First-principles data

compound; space group; case; theory; remark; result
atomic H adsorbed on Rh(111) precovered with 7.9 H per nm²; -; 1.01 nm² cell; r2SCAN+rVV10//rev-vdW-DF2; "the same calculation in rev-vdW-DF2 missed its lab check on clean surfaces; the slab's lower magnetic state isn't used"; "formation energy relative to H₂(g) -0.56 eV; adsorption energy penalty vs. the clean surface (positive = weaker binding) 0.07 eV"
amorphous 2:1:1 indium-gallium-zinc oxide; -; "H atom (of a hydroxyl; nearest O at 0.969 and 2.32 Å; its O has Zn at 2.03 Å (which has 4 O), In at 2.21 Å (5 O), In at 2.38 Å (7 O)) at an O vacancy holding two H (charge +2; as one H on metal and a hydroxyl; the missing O was bonded to 3 In and 1 Zn; nearest metals Zn at 1.8 Å, In at 2.1 Å, In at 2.4 Å, In at 2.4 Å and Ga at 3.8 Å)"; r²SCAN; "such values missed their lab check, which had only other elements; a learned potential made the glass"; "²H quadrupole coupling constant C_Q 0.290 MHz; electric-field-gradient (EFG) asymmetry η 0.03"
AlSb; -; substitutional carbon on the antimony site, growth conditions chosen to minimise the dopant's formation energy, chemical potentials of 0 eV (C) and -0.09 eV (Sb) referenced to the elements; r2SCAN+rVV10 with HSE06 band edges + a hydrogenic model with r2SCAN's band mass; not checked against measurements; E_f(q = 0, EF = E_VBM) 2.39 eV
one Ne atom on free-standing monolayer 1T-HfS2 with one S vacancy in the upper face; -; -; HSE06-D3(BJ) on r2SCAN+rVV10 geometries; "r2SCAN+rVV10 missed its lab check on the few such cases measured; partly strain, at r2SCAN+rVV10's lattice constant"; "permeation transition-state energy relative to the gas phase 3.64 eV; barrier to pass through the sheet from its physisorption well on the upper side 3.70 eV"
the reaction Si2Cl6* → SiCl2SiCl3* + Cl* on Si-terminated C54-TiSi2(111); -; -; harmonic transition-state theory on optB88-vdW//rev-vdW-DF2; the same calculation in rev-vdW-DF2 missed its lab check on barriers; "decadic logarithm of the forward rate coefficient in s⁻¹ at 200 °C 7.6; decadic logarithm of the forward rate coefficient in s⁻¹ at 300 °C 8.4; decadic logarithm of the forward rate coefficient in s⁻¹ at 400 °C 9.0; log10 of the reverse rate constant in s⁻¹ at 300 °C, per site at unit coverages 0.8; log10 of the reactive sticking coefficient at 300 °C -3.4"
second transition state in the aqueous cleavage of the Ge-Ge bond of GeH(GeH3)2-GeH3 (a cluster model of germanium) by F⁻; -; "3 further explicit waters, etchant at 1 mol/L, direct path with no adduct; at this point: Ge-O forms and H transfer"; ωB97M-V/SMD//B3LYP-D4; -; "IAO net charge q(Ge) of the central atom 0.58 e; intrinsic atomic orbital (IAO) charge of the departing germanium -0.11 e; Wiberg bond order (WBO) of the forming germanium–oxygen bond 0.36"
clean (110) surface of tungsten; -; "reaction Hf(NMe2)4 → C8H23HfN4* + H* (by C-H scission; Hf(NMe2)4 = tetrakis(dimethylamido)hafnium) at a full inhibitor layer of 1,3-diisopropylimidazol-2-ylidene (bound by IiPr → C9H15N2* + ½ H2; 1.3 per nm²), less one molecule per cell,, A = 1.48 nm² per cell"; rev-vdW-DF2//r2SCAN+rVV10; "not checked against measurements; its electronic state is in doubt"; energy change of reaction from isolated reactants to adsorbed products -3.12 eV
gas-phase reaction [SnF4]2 → 2 SnF4; -; -; r2SCAN-D4//PBE0-D3(BJ); -; dissociation enthalpy (T = 298 K) 84.2 kJ mol⁻¹
monoclinic ZrO2; P21/c; N on O's site, charge +2, spin 1/2, on the O site with 3 Zr at a mean 2.09 Å, about C1 symmetry, nucleus: O with 3 Zr at 2.07 to 2.18 Å, 2.63 Å from the atom with the most spin; HSE; -; "¹⁷O principal hyperfine coupling constant (smallest in magnitude) 0.11 MHz; intermediate-magnitude principal value of the ¹⁷O hyperfine tensor -0.30 MHz; oxygen-17 hyperfine interaction tensor eigenvalue farthest from zero -14.4 MHz; core spin-polarisation contribution to A_iso(¹⁷O) 3.82 MHz"
germanium–ruthenium neutral-atom pair in isolation; -; lowest electronic state found, positive when Ru carries the partial positive charge; scalar-relativistic r2SCAN; -; "μ at 1.3 Å separation 0.66 D; μ at 1.4 Å separation 0.69 D; μ at 1.5 Å separation -0.33 D; μ at 1.6 Å separation 0.15 D; μ at 1.8 Å separation 0.81 D; μ at 2 Å separation 1.09 D"
w-GaN:Nd with Nd at 4.17% of cation sites; -; fully relaxed, one Ga₄₆Nd₂N₄₈ SQS, uniform switching through the layered hexagonal (P6_3/mmc) structure; HSE06 on r2SCAN+rVV10 geometries; not checked against measurements; energy barrier to polarisation reversal, ΔEb 464.3 meV per formula unit
zinc blende SiGe; -; interstitial germanium, chemically ordered alloy, total spin moment of 1 μ_B in the +1 charge state and 0 μ_B in the 0 charge state, with the +1 state in a metastable geometry; HSE06 + one-dimensional multiphonon theory; "one charge is never the lowest (negative U); the same atoms are lower as another defect; one vibration describes it poorly; such values missed their lab check badly, and real capture can be far faster"; "hole capture cross-section σp at room temperature via direct multiphonon emission, defect charge q = 0 before capture 3.5e-15 cm²; hole capture cross-section σp at 150 K via direct multiphonon emission, defect charge q = 0 before capture 1.5e-15 cm²; hole capture cross-section σp at 450 K via direct multiphonon emission, defect charge q = 0 before capture 4.1e-15 cm²; direct multiphonon rate coefficient for hole capture at room temperature into the defect with initial charge q = 0 6.1e-08 cm³/s; activation energy of the hole capture cross section near 300 K for charge state 0 0.02 eV"
amorphous Al₂O₃ film surface with an areal OH density of 7.2/nm²; -; pivalic acid adsorbed, 1.11 nm² supercell, gas pressure 10 Pa; transition-state theory on HSE06-D3(BJ)//r2SCAN+rVV10; "not checked against measurements; includes a surface proton's move; one patch of a glass that a learned potential made; the slab has a lower form"; log10 of the equilibrium fractional coverage of the molecular (non-dissociated) precursor state at 250 °C, ignoring its reactions -0.2
polar Pca2₁ phase of Hf₀.₅Zr₀.₅O₂ with 6.25 cat.% Ge; -; +1% biaxially strained (111) film, disorder represented by a single Hf₁₅Zr₁₅Ge₂O₆₄ SQS, concerted polarization flip, polar and spacer layers exchanging roles; r2SCAN+rVV10; -; "mean anion displacement relative to the cations 0.454 Å; path-averaged Z* per anion -1.92 e"
thermal ALD growth of ruthenium on the Ru(0001) surface by sequential exposure to Ru(C₆H₆)(1,3-cyclohexadiene) and O₃; -; doses: 10 Pa for 2 s then 100 Pa for 10 s, with 5 s purges, chd: 1,3-cyclohexadiene; a mean-field microkinetic model on r2SCAN+rVV10//rev-vdW-DF2 (worse than guessing on published processes); "this model missed its lab check; depends on steps whose barriers are unknown; the model has no sink for the precursor's carbon, so any that stays limits growth; no growth of Ru, with solid RuO2 favoured; that may be false, as this functional puts deposition too far uphill"; "net Ru deposition per ALD cycle at 100 °C 0.00 atoms/nm²; net Ru deposition per ALD cycle at 200 °C 0.00 atoms/nm²"
4H-SiC; -; pair made of a silicon vacancy defect and substitutional chlorine on the carbon site, 4H polytype, charge +2, spin 3/2, on the hexagonal site of Si and the quasi-cubic site of C, about Cs symmetry, nucleus: Cl with 3 Si at 2.29 to 2.34 Å, part of the defect, 3.04 Å from the atom with the most spin; DD-PBE0 on HSE06 geometries; "a state with opposed spins is lower; the ground state is unsure; the isotropic part lacks core polarization"; "Fermi contact term for ³⁵Cl 17.7 MHz; anisotropic ³⁵Cl hyperfine parameter b (A∥ = a + 2b) 2.05 MHz"